Calculations on Y3Mn2C6 (P6_3/m, hexagonal) with r2SCAN yield a D_sw of 910 meV Å² and an exchange stiffness constant of 7.5 pJ/m. Calculations on NiMn2O6 (P-31m, trigonal) with r2SCAN yield a D_sw of 1660 meV Å² and an exchange stiffness constant of 16 pJ/m. With r2SCAN, we obtain for CsMgZnF6 (Imma, orthorhombic) a D_sw of 397 meV Å² and an exchange stiffness constant of 1.2 pJ/m. Calculations on CuIrTeO6 (P-31c, trigonal) with r2SCAN yield a D_sw of 512 meV Å² and an exchange stiffness constant of 4.1 pJ/m. With r2SCAN, we obtain for Mo3CrB4 (Amm2, orthorhombic) a D_sw of 334 meV Å² and an exchange stiffness constant of 3.0 pJ/m. With r2SCAN, we obtain for B2 LaCd a D_sw of 645 meV Å² and an exchange stiffness constant of 1.9 pJ/m. With r2SCAN, we obtain for Hf2CrPd (P4/mmm) a D_sw of 903 meV Å² and an exchange stiffness constant of 5.7 pJ/m. With r2SCAN, we obtain for Sr2ZnPtO6 (C2/m, monoclinic) a D_sw of 239 meV Å² and an exchange stiffness constant of 1.5 pJ/m. With r2SCAN, we obtain for Sr2AlO4 (I4/mmm) a D_sw of 738 meV Å² and an exchange stiffness constant of 3.3 pJ/m. Calculations on Ba3BiO6 (R-3, rhombohedral) with r2SCAN yield a D_sw of 733 meV Å² and an exchange stiffness constant of 1.6 pJ/m. With r2SCAN, we obtain for ScTiCo4 (F-43m) a D_sw of 577 meV Å² and an exchange stiffness constant of 11 pJ/m. With r2SCAN, we obtain for SrScRuO6 (P312, trigonal) a D_sw of 514 meV Å² and an exchange stiffness constant of 1.6 pJ/m. With r2SCAN, we obtain for Ba3Sc2O7 (I4/mmm, tetragonal) a D_sw of 1000 meV Å² and an exchange stiffness constant of 4.2 pJ/m. Calculations on SrSc(BO3)2 (R-3, rhombohedral) with r2SCAN yield a D_sw of 421 meV Å² and an exchange stiffness constant of 1.4 pJ/m. With r2SCAN, we obtain for Ta2V3Co (R-3m) a D_sw of 491 meV Å² and an exchange stiffness constant of 3.5 pJ/m. With r2SCAN, we obtain for Ti2Mn2RuIrSi2 (P-4m2, tetragonal) a D_sw of 741 meV Å² and an exchange stiffness constant of 2.7 pJ/m. Calculations on ScNi4Ag (F-43m) with r2SCAN yield a D_sw of 322 meV Å² and an exchange stiffness constant of 2.1 pJ/m. Calculations on K2AgPdF6 (Fm-3m, cubic) with r2SCAN yield a D_sw of 1750 meV Å² and an exchange stiffness constant of 4.4 pJ/m. Calculations on MnAl2AsO8 (Cmmm, orthorhombic) with r2SCAN yield a D_sw of 107 meV Å² and an exchange stiffness constant of 0.92 pJ/m. Calculations on Rb2CrI4 (I4/mmm, tetragonal) with r2SCAN yield a D_sw of 204 meV Å² and an exchange stiffness constant of 1.1 pJ/m. With r2SCAN, we obtain for VCrMn2 (P4/mmm, tetragonal) (remark: may be wrong, to judge by measurements) a D_sw of 9870 meV Å² and an exchange stiffness constant of 71 pJ/m. With r2SCAN, we obtain for Sr2NiFeO6 (Fm-3m, cubic) a D_sw of 647 meV Å² and an exchange stiffness constant of 11 pJ/m. With r2SCAN, we obtain for Co3Se8 (R-3, rhombohedral) a D_sw of 1150 meV Å² and an exchange stiffness constant of 2.3 pJ/m. With r2SCAN, we obtain for Ra2LuIrO6 (Fm-3m, cubic) a D_sw of 456 meV Å² and an exchange stiffness constant of 2.5 pJ/m. With r2SCAN, we obtain for Ti5WPd4 (P4/mmm) a D_sw of 588 meV Å² and an exchange stiffness constant of 2.1 pJ/m. Calculations on YNi4Au3O12 (Im-3, cubic) with r2SCAN yield a D_sw of 663 meV Å² and an exchange stiffness constant of 5.2 pJ/m. With r2SCAN, we obtain for Pt2AlCrO8 (Immm, orthorhombic) a D_sw of 174 meV Å² and an exchange stiffness constant of 0.72 pJ/m. With r2SCAN, we obtain for RhGeO4 (I4_1md, tetragonal) a D_sw of 107 meV Å² and an exchange stiffness constant of 0.72 pJ/m. With r2SCAN, we obtain for Rb2AgPdF6 (Fm-3m, cubic) a D_sw of 1700 meV Å² and an exchange stiffness constant of 4.2 pJ/m. Calculations on K2NaZnF6 (Fm-3m, cubic) with r2SCAN yield a D_sw of 403 meV Å² and an exchange stiffness constant of 1.2 pJ/m. Calculations on ScV5Ru6 (Cmmm, orthorhombic) with r2SCAN yield a D_sw of 970 meV Å² and an exchange stiffness constant of 6.7 pJ/m. Calculations on LiPb2MnO6 (R3, rhombohedral) with r2SCAN yield a D_sw of 336 meV Å² and an exchange stiffness constant of 2.5 pJ/m.